First-principles data

Ba2ZrTiO6 [Fm-3m] (-1.5% uniaxial strain along [110], other dimensions held) was studied in PET-OMAD-S (machine-learned potential), where its elastic strain energy equals 2.824 meV atom⁻¹ and its uniaxial normal stress (compression negative) equals -4.549 GPa.

Within PET-OMAD-S+D3(BJ) (machine-learned potential), trigonal Zn2MgS2Se [P3m1] is found to have a compression modulus of 69 GPa.

NaTl-type CdLi [Fd-3m] was studied in DFT (LDA), where its formation energy per atom equals -0.30 eV atom⁻¹.

tsumoite (bismuth monotelluride) (biaxial ε_∥ = -1%, (0001) plane) was studied in PET-OMat-S+D3(BJ) (machine-learned potential), where its elastic strain energy equals 1.048 meV atom⁻¹ and its average in-plane stress (tensile positive) equals -0.493 GPa.

rhombohedral Ga5In2As7 [R3m] (biaxial ε_∥ = +2%, (0001) plane) was studied in PET-OMAD-S (machine-learned potential), where its elastic strain energy equals 7.251 meV atom⁻¹ and its average in-plane stress (tensile positive) equals 2.361 GPa.

Within DFT-PBE, orthorhombic SnHf2SiO8 [Cmm2] is found to have a V/N of 11.4 A^3/atom.

Within DFT-PBEsol, a two-dimensional (2D) nanosheet of tin monoselenide (under an in-plane biaxial strain of +1%) is found to have an IP of 4.34 eV.

Within PBE0@PBE, a two-dimensional (2D) nanosheet of aluminum nitride (+1.6% uniaxial strain along the shortest lattice vector, other dimensions fixed) is found to have a calculated energy band gap of 4.74 eV.

monoclinic HfTi2O5 [Cm] (biaxial ε_∥ = +1.2%, (001) plane) was studied in DFT-PBEsol, where its first-shell O bond distance (max.) equals 2.229 Å and its out-of-plane strain normal to (001) equals -0.903 %.

triclinic SnCdSiGeO7 [P1] was studied in DFT-r2SCAN (remark: doubtful), where its hole eff. mass (directional harmonic avg.) equals 2.245 mₑ.

SbP4TaO10 [Pc] (-0.5% biaxial strain in the (010) plane) was studied in HSE06+D3(BJ), where its calculated energy band gap equals 2.67 eV.

In3AlP3Bi [Amm2] was studied in PET-OMat-S (machine-learned potential) (remark: doubtful: it relaxed to a cell whose proportions differ from the given one's by over 8%), where its lowest optical phonon frequency at Γ (imaginary shown as negative) equals -87.40 cm⁻¹.